Q: What does rev-vdW-DF2 on r2SCAN+rVV10 geometries give for one Ne atom in amorphous La$_2$Si$_2$O$_7$ network (at one cell's lowest site, centred 2.55 Å from the nearest atom of the undisturbed glass, closest contact Ne to O 2.59 Å) (remark: not checked against measurements; a learned potential made the glass)?
A: The solution energy (relative to the free gas, negative if bound) is 0.19 eV.

Task: estimate the RPBE on r2SCAN geometries result for interstitial Mg in TiAlN2 in I41/amd (an ordered alloy) (remark: not checked against measurements; a lower, disordered structure isn't counted; it pushes an atom of Al off its site).
Answer: solution energy of Mg relative to bulk Mg 7.93 eV

Task: estimate the RPBE on r2SCAN geometries result for an interstitial gold atom (Au$_\text{i}$) in N1 Ta1 in P-62m, no. 189 (remark: not checked against measurements; may not be converged with the cell's size; it pushes an atom of N off its site).
Answer: solution energy of Au relative to bulk Au 9.05 eV

Task: estimate the optB86b-vdW on r2SCAN geometries result for a substitutional potassium impurity at the molybdenum site (KMo) in Mo3 Si1 in Pm-3n, no. 223 (remark: not checked against measurements).
Answer: solution energy of K relative to bulk K and bulk Mo 6.09 eV

Q: What does DFT-r2SCAN give for Ti on Al's site in IrAl in Pm-3m (remark: not checked against measurements; the ideal crystal is unstable in this method)?
A: The solution energy of Ti relative to bulk Ti and bulk Al is 0.21 eV.

Q: What does HSE06 on r2SCAN geometries give for an extra La atom in hydrogenated amorphous silicon carbonitride (SiCN:H) with 21% H (charge +1, Fermi level at mid-gap, mean over cells' lowest sites) (remark: not checked against measurements; the glass is a bond-switching model; the guest binds to a flaw of the glass in some cells; the glass settled further in some cells)?
A: The E$_{sol}$ vs. isolated La atom is -7.71 eV.

Q: What does RPBE on r2SCAN geometries give for a substitutional lithium impurity at the silicon site (LiSi) in Pd2 Si1 in P-62m, no. 189 (the lowest of the inequivalent sites) (remark: not checked against measurements)?
A: The solution energy of Li relative to bulk Li and bulk Si is 0.52 eV.

Q: What does PBEsol on r2SCAN geometries give for interstitially incorporated Ru in amorphous Ge$_2$As$_3$Se$_5$ (charge -1, Fermi level at mid-gap, mean over cells' lowest sites) (remark: not checked against measurements; a learned potential made the glass; the guest binds to a flaw of the glass in some cells; the glass settled further in some cells; charge or spin leaves the guest in some cells)?
A: The solution energy referenced to bulk Ru is -0.02 eV and the E$_{sol}$ vs. isolated Ru atom is -7.79 eV.

Q: What does optB86b-vdW on r2SCAN geometries give for a substitutional rhenium impurity at the silicon site (ReSi) in Nb1 Si2 in P6$_2$22, no. 180 (rich limits set by the pure elements or spontaneous vacancies, ignoring other compounds) (remark: not checked against measurements)?
A: The dissolution energy of Re from bulk Re (Nb-rich) is 1.67 eV and the dissolution energy of Re from bulk Re (Si-rich) is 2.47 eV.

Task: estimate the PBEsol on r2SCAN geometries result for a substitutional iridium impurity at the titanium site (IrTi) in N1 Ti1 in Fm-3m, no. 225 (rich limits set by the pure elements or spontaneous vacancies, ignoring other compounds) (remark: not checked against measurements).
Answer: dissolution energy of Ir from bulk Ir (Ti-rich) 5.56 eV and dissolution energy of Ir from bulk Ir (N-rich) 3.02 eV

Q: What does r2SCAN+rVV10 on r2SCAN geometries give for interstitially incorporated Ag in amorphous LaAlO$_3$ (charge +1, Fermi level at mid-gap, mean over cells' lowest sites) (remark: not checked against measurements; a learned potential made the glass)?
A: The solution energy referenced to bulk Ag is 1.20 eV and the E$_{sol}$ vs. isolated Ag atom is -1.97 eV.

Q: What does PBEsol on r2SCAN geometries give for an interstitial iridium atom (Ir$_\text{i}$) in Si3 Ti5 in P6$_3$/mcm, no. 193 (remark: not checked against measurements)?
A: The solution energy of Ir relative to bulk Ir is 0.60 eV.

Task: estimate the PBEsol on r2SCAN geometries result for an extra Sb atom in organosilicate glass (SiCOH) with one methyl group to three Si (charge +1, Fermi level at mid-gap, mean over cells' lowest sites) (remark: not checked against measurements; the glass is a bond-switching model).
Answer: solution energy referenced to bulk Sb 2.77 eV and E$_{sol}$ vs. isolated Sb atom -0.33 eV

Q: What does optB86b-vdW on r2SCAN geometries give for Ti on Al's site in Mo3Al in Pm-3n (rich limits set by the pure elements or spontaneous vacancies, ignoring other compounds) (remark: not checked against measurements)?
A: The dissolution energy of Ti from bulk Ti (Mo-rich) is -0.14 eV and the dissolution energy of Ti from bulk Ti (Al-rich) is 0.78 eV.

Task: estimate the DFT-r2SCAN result for Rh on Mo's site in MoSi2 in I4/mmm (remark: not checked against measurements; may not be converged with the cell's size).
Answer: solution energy of Rh relative to bulk Rh and bulk Mo 1.14 eV

Task: estimate the DFT-r2SCAN result for a substitutional zinc impurity at the carbon site (ZnC) in C1 N1 Ti2 in I4$_1$/amd, no. 141 (an ordered alloy) (remark: not checked against measurements).
Answer: Zn impurity formation energy, referenced to bulk Zn and diamond 5.10 eV

Task: estimate the DFT-r2SCAN result for Re on Al's site in ScAl in Pm-3m (rich limits set by the pure elements or spontaneous vacancies, ignoring other compounds) (remark: not checked against measurements).
Answer: dissolution energy of Re from bulk Re (Sc-rich) -1.23 eV and dissolution energy of Re from bulk Re (Al-rich) -0.25 eV

Task: estimate the PBEsol on r2SCAN geometries result for a substitutional cadmium impurity at the ruthenium site (CdRu) in Ru1 Ti1 in Pm-3m, no. 221 (rich limits set by the pure elements or spontaneous vacancies, ignoring other compounds) (remark: not checked against measurements).
Answer: dissolution energy of Cd from bulk Cd (Ru-rich) 2.45 eV and dissolution energy of Cd from bulk Cd (Ti-rich) 0.94 eV

Task: estimate the RPBE on rescaled r2SCAN geometries result for interstitial Ar in IrO2 in P42/mnm (most stable site, Ar next to 6 O and 6 Ir, Ar taken from Ar gas) (remark: not checked against measurements).
Answer: E$_{sol}$ (no ZPE) 9.37 eV and solution energy including r2SCAN zero-point energy 9.44 eV

Task: estimate the DFT-r2SCAN result for a substitutional iron impurity at the nitrogen site (Fe$_\text{N}$) in N1 V1 in P-6m2, no. 187 (rich limits set by the pure elements or spontaneous vacancies, ignoring other compounds) (remark: not checked against measurements).
Answer: dissolution energy of Fe from bulk Fe (V-rich) 5.86 eV and dissolution energy of Fe from bulk Fe (N-rich) 8.57 eV

Task: estimate the PBE0-D3(BJ) on r2SCAN+rVV10 geometries result for one triplet O2 molecule in amorphous Nb$_2$O$_5$ network (at one cell's lowest site, centred 2.36 Å from the nearest atom of the undisturbed glass, closest contact O to O 2.69 Å) (remark: not checked against measurements; a learned potential made the glass; the search can miss sites where the gas takes an electron or reacts).
Answer: solution energy (relative to the free gas, negative if bound) 0.02 eV

Task: estimate the PBEsol on r2SCAN geometries result for Y on Ni's site in Ni2Al3 in P-3m1 (rich limits set by the pure elements or spontaneous vacancies, ignoring other compounds) (remark: not checked against measurements).
Answer: dissolution energy of Y from bulk Y (Ni-rich) 3.20 eV and dissolution energy of Y from bulk Y (Al-rich) 1.64 eV

Task: estimate the optB86b-vdW on r2SCAN geometries result for an interstitial sodium atom (Na$_\text{i}$) in N1 Ti2 in P4$_2$/mnm, no. 136 (remark: not checked against measurements).
Answer: solution energy of Na relative to bulk Na 5.86 eV

Task: estimate the DFT-r2SCAN result for Ca on Sc's site in Al3Sc in Pm-3m (rich limits set by the pure elements or spontaneous vacancies, ignoring other compounds) (remark: not checked against measurements).
Answer: dissolution energy of Ca from bulk Ca (Al-rich) -0.51 eV and dissolution energy of Ca from bulk Ca (Sc-rich) 1.46 eV